| Crystal | Space group | System | Method | Remark | ⁷⁵As isotropic hfcc [MHz] | Axial component T of the As-75 hyperfine tensor (A∥ = a$_{iso}$ + 2T) [MHz] |
|---|---|---|---|---|---|---|
| zinc-blende GaAs | F-43m | N on As's site next to a vacancy of As, charge 0, spin 1/2, about C1 symmetry, nucleus: As with 4 Ga at 2.43 to 2.56 Å, 2.56 Å from the atom with the most spin | DD-PBE0 on HSE06 geometries | this charge is never the stable one; the isotropic part lacks core polarization | 153 | 20.9 |